Compound	Symmetry	Case	Theory	Remark	Result
NbSi2	P6_222	rhodium diffusing by the vacancy mechanism, substitutional on the Nb site, paired with V_Nb	r2SCAN	-	net Bader charge of the Rh atom in the transition state -0.74 e; transition-state rhodium magnetic moment 0 μ_B; saddle-point relaxation volume -1.0 Å^3; d_min(Rh-Si) at the TS 2.50 Å; d_min(Rh-Nb) at the TS 3.08 Å
a-GaZnO (Ga:Zn = 1:5)	-	Zn atom (bonded to 3 O and 1 H; to 4 O without the defect; 1.92 Å from the defect) at an O vacancy holding two H (charge 0; as two H on metals; the missing O was bonded to 4 Zn; nearest metals Zn at 1.6 Å, Zn at 2.1 Å, Zn at 2.1 Å, Zn at 2.7 Å and Zn at 3.5 Å)	r2SCAN	such values missed their lab check; a learned potential made the glass; includes a lasting rearrangement of the glass	C_Q(⁶⁷Zn) 21.3 MHz; electric field gradient asymmetry parameter 0.65
Fe5 cluster on Cu(111)	-	energetically preferred flat adsorption geometry	r²SCAN+rVV10	-	smallest Fe-Fe separation within the cluster 2.35 Å; d_min to surface Cu 2.41 Å; total Bader charge of the cluster 0.94 e; cluster net spin magnetic moment from Hirshfeld analysis 16.1 μ_B; cluster–support adhesion energy, E_adh (gas-phase cluster fixed in the adsorbed geometry as reference, positive for binding) 9.40 eV
Ga(C2H5)3 + CH3 → Ga(CH3CH)(C2H5)2 + CH4 (abstraction, gas phase)	-	-	r²SCAN-D4//ωB97X-D3(BJ)	-	ΔH_rxn at 298 K -48.6 kJ/mol